First-principles data

formula & symmetry & functional & calculated smallest direct gap [eV] \\
\hline
monoclinic AgAuS$_2$ & C2/m & HISS & 2.574 \\